Computed values

| formula | space group | functional | cell volume per atom [Å3/atom] |
|---|---|---|---|
| PtRh | R-3m, No. 166 | HSE06 | 14 |